Computed values

Crystal & Symmetry & Functional & Maximum spin polarization of the phonon-limited current over all directions [%] \\
\hline
Fe$_3$AlH & Pm-3m & PBEsol & 36 \\